Simulation summary

compound, symmetry, case, method, remark, result
CsCl-type RuAl(110) with 7.9 Cl/nm² at its interface with another CsCl-type RuAl(110), -, "listed from the bottom up, close-packed rows parallel", PBEsol + Landauer transport, the same calculation in r2SCAN missed its lab check on sharp joins of pure metals; an idealized interface, areal resistance 3.13 fΩ m²; average reflection probability R 81.0 %; Landauer conductance divided by cross-sectional area 0.2589 ×10¹⁵ S/m²
amorphous HfO2 with 6.7 OH per nm², -, "surface O atom (bonded to 2 H and Hf; accepting an H bond from O, donating 2 H bonds to O; 1.5 Å below the adsorbate-free surface's top heavy atom) beside reacted hexafluoroacetylacetone (enol) (split into C5HF6O2 (on Hf) and H (on O)), coverage 0.84 per nm²", PBEsol ΔSCF on r2SCAN+rVV10 geometries, "its lab check passed, but had no case like this; one small patch, and a learned potential made the glass; other products may be lower", "O 1s binding energy (referenced to the vacuum level of the adsorbate-free surface, calibrated to one measured line) 537.55 eV; O 1s relative binding energy (substrate line set to zero) 3.04 eV"
amorphous phase of In-Ga-Zn-O with 3:2:1 cation stoichiometry, -, O atom (of those within 4 Å) whose 1s level changes most at interstitial H (charge -1), r2SCAN ΔSCF, not checked against measurements; a learned potential made the glass; some sites aren't minima in HSE06; some sites include a lasting rearrangement of the glass; most sites probably have a lower form, 1σ spread of the O 1s core-level binding-energy shift over 7 sites 0.50 eV
AlMo3, "Pm-3n, no. 223", "free-standing (100) nanofilm (thickness 0.43 nm), 3 atomic layers, both faces Al/Mo-terminated", r2SCAN, "magnetic here, unlike the bulk, perhaps spuriously; functionals differ widely on its moments", DOS at EF 0.826 states/(eV atom)
Si52N56H16 supercell representing Si-rich amorphous SiN:H with 13 at% H, -, "reaction Si-Si + HF → Si-F + H-Si of one molecule with one Si-Si bond, at one 2.34 Å bond picked as typical, with the attacked Si bonded to 3 N and 1 Si, and the leaving Si to 3 N and 1 Si at angles of 94°, 101° and 129° to the bond, with the molecule beside it, before it reacts", r2SCAN+rVV10, the glass is a bond-switching model, distance between the attacked and leaving Si atoms 2.34 Å; r(Si_attacked–F_molecule) 3.48 Å; separation of the migrating hydrogen from the molecule-derived fluorine 1.04 Å; interatomic distance between the departing Si and the migrating H 3.91 Å
GaF3(01-12) surface with one added formula unit of GaF3, -, "reaction Ga* + 3 F* + 2 HCl(g) → GaFCl2(g) + 2 HF(g) at the added Ga atom (originally bonded to 6 F), 2.01 nm² cell", ωB97M-V//r2SCAN+rVV10, r2SCAN+rVV10 missed its lab check on which materials etch, total reaction energy per atom removed 1.98 eV
free-standing (010) slab of monoclinic (P21/c) Hf0.5Zr0.5O2 with 6 cation layers, -, "Hf and Zr in alternate planes, with 1 HF taken up on each face per 27 Å² cell", r2SCAN+rVV10, not checked against measurements, average M–OH bond length for surface OH coordinated to 2 cations 2.16 Å; mean net Bader charge of OH bridging 2 cations at the surface -0.68 e
inward diffusion of C at the Ru/Si-terminated CsCl-type RuSi(110) surface, -, "1.4 C atoms/nm², from its most stable site on the surface to that up to 2.15 Å deep", RPBE + harmonic transition-state theory on rescaled rev-vdW-DF2 geometries and vibrations, not checked against measurements, log₁₀ rate constant (s⁻¹) at 200 °C 1.2; log₁₀ rate constant (s⁻¹) at 300 °C 3.3; log₁₀ rate constant (s⁻¹) at 400 °C 4.7
gas-phase dissociation BMe2(SiCl3) → BMe2 + SiCl3, -, -, r2SCAN-D4//ωB97X-D3(BJ), not checked against measurements, bond cleavage energy at 0 K 3.51 eV
amorphous InGaZnO4 of low density (5.24 g/cm³), -, "Zn atom (bonded to 4 O; 3.42 Å from the defect) at an O vacancy (charge +2; the missing O was bonded to 1 In, 1 Ga and 1 Zn; nearest metals Zn at 2.2 Å, Ga at 3.0 Å, Zn at 3.4 Å, In at 3.4 Å and Zn at 3.4 Å)", HSE06 on r2SCAN geometries, such values missed their lab check; a learned potential made the glass; the structure isn't a minimum in HSE06; includes a lasting rearrangement of the glass, ⁶⁷Zn C_Q 27.4 MHz
amorphous Al2O3 surface bearing 7.2 OH groups per nm², -, "reaction PH2(tBu) → C4H10P* + H* (by P-H scission, with the H going to the surface's O; PH2(tBu) = (tert-butyl)phosphine), 1.11 nm² cell, gas at 10 Pa", transition-state theory on HSE06-D3(BJ)//r2SCAN+rVV10, r2SCAN+rVV10 missed its lab check on sticking probabilities; a lower path may exist; one patch of a glass that a learned potential made; the slab has a lower form, "Arrhenius activation energy of the reaction from the adsorbed state at 250 °C 1.68 eV; common logarithm of the forward reaction rate coefficient (per second, from the adsorbed state) at 250 °C -3.0; log10 of the reverse rate constant in s⁻¹ at 250 °C 8.9; log10 of the forward rate per site in s⁻¹ at 250 °C, ignoring the reverse reaction -6.8"
silicon-I, -, "Mo in an interstitial position (Mo_{i}), charge +1, spin 1/2, about C3v symmetry, nucleus: Mo with 10 Si at 2.43 to 2.80 Å, part of the defect and with the most spin", HSE06, "transition-metal guests' couplings missed their lab check; sensitive to the k-mesh; rough, as it's sensitive to the k-mesh; the orbital term is left out, and may be large", ⁹⁵Mo hyperfine A-tensor eigenvalue with the smallest absolute value 15.8 MHz; middle-magnitude principal component of the molybdenum-95 hyperfine interaction 48.6 MHz; ⁹⁵Mo principal hyperfine coupling constant of largest magnitude 48.6 MHz; core-polarization contribution to the isotropic ⁹⁵Mo hyperfine constant 7.94 MHz
pair of neutral Cd and Tl atoms in vacuum, -, "lowest electronic state found, relative to the separate atoms", scalar-relativistic CCSD(T), not checked against measurements, interaction energy at a separation of 0.9 Å 521.1 eV; interaction energy at a separation of 1 Å 333.8 eV; interaction energy at a separation of 1.1 Å 218.2 eV
N2 adsorbed on bare NiAl(110), -, "coverage 1.08 per nm², intact", vdW-DF2, -, shortest adsorbate–surface N–Ni distance 1.95 Å
molybdenum disilicide, "I4/mmm, no. 139", Ag dopant on a Si site (AgSi), r2SCAN, -, "ΔV_rel, 225-site supercell 7.3 Å3; minimum interatomic distance between the defect atom and Si 2.58 Å; QTAIM charge of the Ag defect atom -0.40 e"
gaseous GaH2(SiMe3), -, name: dihydrido(trimethylsilyl)gallium, CCSD(T)//ωB97X-D3(BJ), not checked against measurements, vertical ionization energy 8.94 eV; IE_ad 8.04 eV; E(neutral) − E(anion) with both at the neutral equilibrium geometry 0.41 eV; adiabatic electron affinity (EA_a) 0.62 eV; VDE of the anion 1.08 eV